Calculated properties

CH3NH2 adsorbed on the Si-terminated TiSi(210) surface (b < c < a)
functional: rev-vdW-DF2
remark: this method missed its lab check
adsorption energy E_ads (negative = bound): -1.38 eV
formation energy relative to CH4(g), NH3(g) and H2(g): -0.34 eV

cyclo[CH2CH2CH2CH2CH2] adsorbate on the Si-terminated IrSi(011) facet (axes b < a < c)
functional: rev-vdW-DF2
remark: this method missed its lab check
adsorption energy E_ads (negative = bound): -0.50 eV
formation energy relative to CH4(g) and H2(g): 2.96 eV

adsorbed AlFI2 on Al-terminated Al3Ta(110)
functional: optB88-vdW//rev-vdW-DF2
remark: the same calculation in rev-vdW-DF2 missed its lab check
adsorption energy E_ads (negative = bound): -2.63 eV
formation energy w.r.t. Al(s) + HF(g) + HI(g) + H2(g): -5.94 eV

W(CO)6 adsorbed on Si(100)-(2×1), with one Cl on each dimer atom, coverage 0.85 per nm², intact
functional: ωB97M-V//r2SCAN+rVV10
remark: not checked against measurements
adsorption energy (negative if bound): -0.46 eV

HNMe2 adsorbed on hydroxylated monoclinic HfO2(-111), with 2.3 terminal OH and 2.3 bridging OH per nm², coverage 0.76 per nm², intact
functional: RPA@PBEsol//r2SCAN+rVV10
remark: not checked against measurements
adsorption energy (negative if bound): -1.43 eV

ZnF2/Ir(111)
functional: RPBE//rev-vdW-DF2
remark: the same calculation in rev-vdW-DF2 missed its lab check
adsorption energy E_ads (negative = bound): -0.70 eV
formation energy (reference species: Zn(s), HF(g), H2(g)): -0.54 eV

neopentane adsorbed on hydroxylated α-Al2O3(0001), with 15.3 bridging OH per nm², coverage 0.73 per nm², intact
functional: RPBE-D3//r2SCAN+rVV10
remark: not checked against measurements
adsorption energy (negative if bound): -0.43 eV

Mo(110) with adsorbed HCHO and no other surface species or termination layer, coverage 0.89 per nm², intact
functional: r2SCAN+rVV10
remark: this method missed its lab check
adsorption energy (negative if bound): -2.68 eV

H2S adsorbate on dimerized Si0.5Ge0.5(100), 2×1 reconstruction, every dimer atom carrying exactly one Cl, coverage 0.82 per nm², intact
functional: ωB97M-V//r2SCAN+rVV10
remark: not checked against measurements; one random arrangement of the alloy
adsorption energy (negative if bound): -0.17 eV

CH3(ads) on (Al,Ni)-terminated NiAl(110) with CH(ads) already present at 6.4 nm⁻², 0.94 nm² cell
functional: r2SCAN+rVV10//rev-vdW-DF2
remark: the same calculation in rev-vdW-DF2 missed its lab check on clean surfaces; the layer rearranges into a lower form than its reference
adsorption energy E_ads (negative = bound): -1.74 eV
coverage-induced change in adsorption energy from the clean surface (positive if weaker): -0.05 eV

BMe3 adsorbed on a free monolayer of MoS2, coverage 0.72 per nm², intact
functional: ωB97M-V//r2SCAN+rVV10
remark: not checked against measurements
adsorption energy (negative if bound): -0.45 eV

atomic N adsorbed on hydroxylated bixbyite In2O3(111), with 3.4 bridging OH per nm², coverage 0.56 per nm²
functional: rev-vdW-DF2//r2SCAN+rVV10
remark: not checked against measurements; the gap nearly closes, so it's sensitive to the cell and method; a bond of the surface opens
adsorption energy (negative if bound): -2.39 eV
ΔE_ads relative to ½ N2(g): 2.76 eV

SiH3Cl on 1 ML fcc-site H preadsorbed on Ru(0001), coverage 0.99 per nm², intact
functional: r2SCAN+rVV10
remark: not checked against measurements
adsorption energy (negative if bound): -0.31 eV

Co(0001) with adsorbed CH3F and no other surface species or termination layer, coverage 1.19 per nm², intact
functional: r2SCAN+rVV10
remark: this method missed its lab check
adsorption energy (negative if bound): -0.33 eV

Ta(NMe2)5 adsorbed on bare AlN(10-10), coverage 0.59 per nm², intact
functional: HSE06-D3//r2SCAN+rVV10
remark: not checked against measurements; partly dissociated, with a bond stretched by over 18%; at best metastable, as a reacted form is lower in r2SCAN+rVV10
adsorption energy (negative if bound): -3.72 eV

Al(CH3)2Cl adsorbed on Al-terminated θ-CuAl2(001) precovered with 2.2 acac per nm², 1.83 nm² cell, acac: acetylacetonate
functional: RPBE//rev-vdW-DF2
remark: the same calculation in rev-vdW-DF2 missed its lab check on clean surfaces; the surface itself rearranges; the layer has a lower arrangement that the search missed
adsorption energy E_ads (negative = bound): 0.12 eV

Al(N(CH3)2)2(Me-AMD) adsorbed on the Al/Co-terminated CoAl(110) surface, Me-amd: N,N'-dimethylacetamidinate
functional: optB88-vdW//rev-vdW-DF2
remark: the same calculation in rev-vdW-DF2 missed its lab check
adsorption energy E_ads (negative = bound): -2.26 eV
formation energy w.r.t. Al(s) + CH4(g) + NH3(g) + H2(g): 4.05 eV

AlMe2Cl adsorbed on α-cristobalite SiO2(101) with 4.9 OCH3 per nm², coverage 0.61 per nm², intact
functional: rev-vdW-DF2//r2SCAN+rVV10
remark: not checked against measurements; distant slab atoms move, so it may depend on the cell's size; counts from the monomer, though the vapour can be largely dimers; at best metastable, as a reacted form is lower in r2SCAN+rVV10
adsorption energy (negative if bound): -1.00 eV

OH adsorbed on fluorinated monoclinic ZrO2(-111), with 18.0 F per nm², coverage 0.75 per nm², intact
functional: r2SCAN+rVV10
remark: not checked against measurements; the surface is metastable, as it has a lower form
adsorption energy (negative if bound): -0.83 eV

ZnMe2 adsorbed on bare cubic TaN(100), distorted, coverage 0.65 per nm², intact
functional: r2SCAN+rVV10
remark: this method missed its lab check; the thin slab distorts; the surface is metastable, as it has a lower form
adsorption energy (negative if bound): -1.26 eV

H2O2 on β-Si3N4(0001) (6.0 F/nm², 6.0 NH/nm²), coverage 0.67 per nm², intact
functional: r2SCAN+rVV10
remark: not checked against measurements
adsorption energy (negative if bound): -0.59 eV

pyridine adsorbed on bare wurtzite ZnO(10-10), coverage 0.75 per nm², intact
functional: rev-vdW-DF2//r2SCAN+rVV10
adsorption energy (negative if bound): -1.38 eV

AlH3(N(CH3)3) surface species on W(110)
functional: RPBE//rev-vdW-DF2
remark: the same calculation in rev-vdW-DF2 missed its lab check
adsorption energy E_ads (negative = bound): -2.93 eV
formation energy w.r.t. Al(s) + CH4(g) + NH3(g) + H2(g): 0.44 eV

HCHO on (010)-oriented NiSi with a mixed Ni/Si terminating layer (crystal axes chosen so that b < a < c)
functional: r2SCAN+rVV10//rev-vdW-DF2
remark: the same calculation in rev-vdW-DF2 missed its lab check
adsorption energy E_ads (negative = bound): -2.76 eV
formation energy relative to CH4(g), H2O(g) and H2(g): -0.15 eV